Simulation summary

tetragonal Mn3Ta2O8 [I41/a, #88] was studied in r2SCAN+U shifted to the HSE06 gap, where its long-wavelength refractive index equals 2.11, its high-frequency dielectric constant equals 4.44, its refractive index at a wavelength of 589 nm equals 2.17, its optical anisotropy Δn in the long-wavelength limit equals 0.014, its Δn(589 nm) equals 0.014 and its Abbe number Vd equals 24.
PbNp2Br8 [C2/m] was studied in r2SCAN+rVV10 shifted to the HSE06 gap, where its long-wavelength refractive index equals 2.07, its high-frequency dielectric constant equals 4.27, its refractive index at a wavelength of 589 nm equals 2.14, its optical anisotropy Δn in the long-wavelength limit equals 0.154, its Δn(589 nm) equals 0.192 and its Abbe number Vd equals 19.
orthorhombic LaSeF (lanthanum fluoroselenide) [Pnma, #62] was studied in r2SCAN+rVV10 shifted to the HSE06 gap, where its long-wavelength refractive index equals 2.16, its high-frequency dielectric constant equals 4.66, its refractive index at a wavelength of 589 nm equals 2.26, its optical anisotropy Δn in the long-wavelength limit equals 0.193, its Δn(589 nm) equals 0.232 and its Abbe number Vd equals 15.
tetragonal KHgI [P4/nmm, #129] was studied in r2SCAN+rVV10 shifted to the HSE06 gap, where its long-wavelength refractive index equals 2.26, its high-frequency dielectric constant equals 5.11, its refractive index at a wavelength of 589 nm equals 2.56, its optical anisotropy Δn in the long-wavelength limit equals 0.152, its Δn(589 nm) equals 0.346 and its direct absorption onset at α = 1 μm⁻¹ equals 2.58 eV.
K2CeI4Cl2 [C2/m] was studied in r2SCAN+rVV10 shifted to the HSE06 gap, where its long-wavelength refractive index equals 2.01, its high-frequency dielectric constant equals 4.05, its refractive index at a wavelength of 589 nm equals 2.34, its optical anisotropy Δn in the long-wavelength limit equals 0.173, its Δn(589 nm) equals 0.468 and its direct absorption onset at α = 1 μm⁻¹ equals 2.11 eV.
Within r2SCAN shifted to the HSE06 gap, LiZnAsO4 [R3] is found to have a long-wavelength refractive index of 1.67, a high-frequency dielectric constant of 2.79, a refractive index at a wavelength of 589 nm of 1.69, an optical anisotropy Δn in the long-wavelength limit of 0.016, a Δn(589 nm) of 0.016 and an Abbe number Vd of 50.
Within r2SCAN shifted to the HSE06 gap, Pr4SmN5 [I4] is found to have a long-wavelength refractive index of 3.39, a high-frequency dielectric constant of 11.5, a refractive index at a wavelength of 589 nm of 2.99, an optical anisotropy Δn in the long-wavelength limit of 0.509, a Δn(589 nm) of 0.295 and a direct absorption onset at α = 1 μm⁻¹ of 0.70 eV.
Rb2PdSe2 [Immm] was studied in r2SCAN+rVV10 shifted to the HSE06 gap, where its long-wavelength refractive index equals 2.38, its high-frequency dielectric constant equals 5.64, its refractive index at a wavelength of 589 nm equals 2.66, its optical anisotropy Δn in the long-wavelength limit equals 0.719, its Δn(589 nm) equals 1.103 and its direct absorption onset at α = 1 μm⁻¹ equals 2.52 eV.
Within r2SCAN+rVV10 shifted to the HSE06 gap, Cs3HClF [P21/m] is found to have a long-wavelength refractive index of 1.62, a high-frequency dielectric constant of 2.63, a refractive index at a wavelength of 589 nm of 1.65, an optical anisotropy Δn in the long-wavelength limit of 0.004, a Δn(589 nm) of 0.006 and an Abbe number Vd of 30.
Within r2SCAN+rVV10 shifted to the HSE06 gap, monoclinic SbAsO4 [P21/m, #11] is found to have a long-wavelength refractive index of 1.96, a high-frequency dielectric constant of 3.83, a refractive index at a wavelength of 589 nm of 2.01, an optical anisotropy Δn in the long-wavelength limit of 0.160, a Δn(589 nm) of 0.184 and an Abbe number Vd of 27.
Within r2SCAN shifted to the HSE06 gap, half-Heusler HfRhSb [F-43m] is found to have a long-wavelength refractive index of 3.76, a high-frequency dielectric constant of 14.1, a refractive index at a wavelength of 589 nm of 4.69, a direct absorption onset at α = 1 μm⁻¹ of 2.18 eV, a computed absorption onset relative to the band gap of 0.71 eV and a direct absorption onset at α = 10 μm⁻¹ of 2.25 eV.
Within r2SCAN shifted to the HSE06 gap + spin-orbit coupling, orthorhombic Cs5BiO [Immm, #71] is found to have a long-wavelength refractive index of 2.72, a high-frequency dielectric constant of 7.40, a refractive index at a wavelength of 589 nm of 2.95, an optical anisotropy Δn in the long-wavelength limit of 0.073, a Δn(589 nm) of 0.578 and a direct absorption onset at α = 1 μm⁻¹ of 0.63 eV.
Within r2SCAN+rVV10 shifted to the HSE06 gap, triclinic C13H12N2O4S2 [P-1, #2] is found to have a long-wavelength refractive index of 1.81, a high-frequency dielectric constant of 3.26, a refractive index at a wavelength of 589 nm of 1.87, an optical anisotropy Δn in the long-wavelength limit of 0.330, a Δn(589 nm) of 0.387 and an Abbe number Vd of 17.
Within r2SCAN+rVV10 shifted to the HSE06 gap, triclinic C15H14O2S [P-1, #2] is found to have a long-wavelength refractive index of 1.93, a high-frequency dielectric constant of 3.72, a refractive index at a wavelength of 589 nm of 2.08, an optical anisotropy Δn in the long-wavelength limit of 0.706, a Δn(589 nm) of 0.982 and a direct absorption onset at α = 1 μm⁻¹ of 2.76 eV.
Within r2SCAN shifted to the HSE06 gap, orthorhombic K3Sm(BO3)2 [Pnma, #62] is found to have a long-wavelength refractive index of 1.64, a high-frequency dielectric constant of 2.69, a refractive index at a wavelength of 589 nm of 1.66, an optical anisotropy Δn in the long-wavelength limit of 0.023, a Δn(589 nm) of 0.023 and an Abbe number Vd of 56.
monoclinic C16H16N2O2S2 [C2/c, #15] was studied in r2SCAN+rVV10 shifted to the HSE06 gap, where its long-wavelength refractive index equals 1.79, its high-frequency dielectric constant equals 3.19, its refractive index at a wavelength of 589 nm equals 1.83, its optical anisotropy Δn in the long-wavelength limit equals 0.149, its Δn(589 nm) equals 0.169 and its Abbe number Vd equals 26.